compound	symmetry	system	method	mean density of states in a window of roughly ±0.2 eV centred on EF [states/eV per atom]
CaYPt2	P4/mmm	+1.5% uniaxial strain along [001], other dimensions held	rSCAN	0.432